Crystal, Symmetry, Case, Theory, Remark, "σ_ideal (uniaxial strain, first true-stress peak) [GPa]", Nominal tensile strain at the stress maximum [%]
HfO2 (hafnium oxide), "P21/c, no. 14", "baddeleyite structure, axes a < b < c, β = 100°, in uniaxial strain normal to (100), lateral lattice held", RPBE, not checked against measurements; in r2SCAN an instability sets in before the peak; the crystal gives way abruptly, 21.2, 7.9
Si, Fd-3m, "in uniaxial strain normal to (110), lateral lattice held", PBEsol, not checked against measurements, 22.0, 27